| crystal | space group | case | method | result |
|---|---|---|---|---|
| (010)-oriented Ti2SiGe surface | Cmmm, #65 | thickness t = 6.5 Å | GGA-PBEsol | mean distance to the closest neighbouring atom 2.613 Å; slab thickness between the outermost nuclei 4.467 Å; minimum interatomic distance 2.598 Å |
| (110)-oriented chalcopyrite magnesium silicon arsenide surface | - | thickness t = 12.6 Å | GGA-PBEsol | mean distance to the closest neighbouring atom 2.397 Å; slab thickness between the outermost nuclei 11.45 Å; minimum interatomic distance 2.242 Å |
| 3R-gallium selenide | - | 2D sheet, 3 monolayers | PBE+D3(BJ) | mean distance to the closest neighbouring atom 2.461 Å; vertical height h between the lowest and highest atoms 20.67 Å; mean layer spacing 7.932 Å |
| (10-10)-oriented Ba4HgCdSn2 surface | R-3m, #166 | thickness t = 6.9 Å | GGA-PBE | mean distance to the closest neighbouring atom 3.451 Å; slab thickness between the outermost nuclei 4.791 Å; minimum interatomic distance 3.353 Å |